First-principles data

Calculations on Hf₂CoCuSn₂ (P-42c) with r2SCAN yield a density of 10.48 g/cm³, an energy above competing phases of -101 meV/atom and a cohesive energy of 5.10 eV/atom.